First-principles data

According to DFT-r2SCAN, In4AlN3Sb2 [Imm2, orthorhombic] has a formation energy from the elements of -0.1 eV atom⁻¹. According to DFT-r2SCAN, Hf3Mn2Pd [P4/mmm, tetragonal] (+2% biaxial strain parallel to (110)) has a calculated VBM–CBM gap of 0.0 eV.